Computed values

Formula & Symmetry & Case & Theory & ΔH$_f$ [eV per atom] \\
\hline
CsAgO & No. 63 & - & GGA-PBE & -0.75 \\
Ge$_2$SnSiO$_8$ & No. 1 & 2/2 superlattice & GGA-PBEsol & -1.84 \\